formula  symmetry  case  method  remark  result  expt.
GeSb₂STe₃  -  2D form  r²SCAN  doubtful  valence band maximum below the vacuum level 4.58 eV  -
L10 NiPd  P4/mmm  1/1 superlattice  PBE+SOC  -  D(E) averaged from about 0.4 eV below to about 0.4 eV above E_F 1.531 states/eV per atom; largest local magnetic moment (spin contribution) 0.804 μ_B  -
ordered Al₀.₅Ga₀.₅P  P-4m2  3/3 superlattice  GGA-PBE  -  incompressibility 80 GPa  -
1T-SnSe2  P-3m1  -  r²SCAN+rVV10  -  computed band-gap energy 0.59 eV  band gap 1.0 eV (n-type)
Mn-Fe-Co compound MnFe₂Co  Pmmm  -  LDA  -  formation energy per atom 0.05 eV atom⁻¹  -
InSe (indium selenide)  -  2D form  LDA  -  computed band-gap energy 1.47 eV  -
ordered InP₀.₅As₀.₅  P-4m2  -  PET-OMAD-S (machine-learned potential)  -  G_VRH 28.07 GPa; isotropic Young's modulus in the Voigt–Reuss–Hill (VRH) scheme 72.69 GPa; C11 103.4 GPa; C12 26.91 GPa; C13 46.72 GPa; C33 83.55 GPa  -
Na-Zn-Al-Sn compound Na₆ZnAlSn  Cm  1/1 superlattice  SevenNet-l3i5 (machine-learned potential)  -  mean atomic volume 28.4 Å^3/atom  -
WSTe  -  sheet, two layers, parallel, S over W  HSE06@PBE  -  computed direct gap E_g,dir 1.194 eV  -
CdCl2  -  sheet, two layers, parallel, Cl over Cd  r²SCAN+rVV10  -  computed direct gap E_g,dir 4.383 eV  -
ordered PbS₀.₅Se₀.₅  P4/nmm  -  revPBE  doubtful: it includes the strain energy of another functional's geometry  formation energy per atom -0.56 eV atom⁻¹  -
YTlOSe  Pmm2  -  GGA-PBEsol  -  average electron effective mass 0.43 m₀  -